Simulation summary

With DFT-HSE06, we obtain for a defect pair of substitutional S on the C site and a Si vacancy defect (S_C–Vac_Si) in 4H-SiC (4H polytype, charge 0, spin 1, on the hexagonal site of C and the hexagonal site of Si, about Cs symmetry, nucleus: C with 3 Si at 1.82 Å, 3.33 Å from the atom with the most spin) an A(¹³C) principal value (smallest in magnitude) of 32.8 MHz, a principal ¹³C hyperfine coupling constant of intermediate magnitude of 33.7 MHz, a largest-magnitude principal component of the carbon-13 HFC tensor of 92.0 MHz and a core spin-polarisation contribution to the ¹³C Fermi contact term of -22.5 MHz.
With DFT-HSE06, we obtain for Al on C's site next to Be on C's site in C (space group Fd-3m) (charge 0, spin 1/2, about Cs symmetry, nucleus: C with 4 C at 1.50 to 1.55 Å, 1.5 Å from the atom with the most spin) an A(¹³C) principal value (smallest in magnitude) of -10.3 MHz, a principal ¹³C hyperfine coupling constant of intermediate magnitude of -14.0 MHz, a largest-magnitude principal component of the carbon-13 HFC tensor of -15.2 MHz and a core spin-polarisation contribution to the ¹³C Fermi contact term of 0.32 MHz.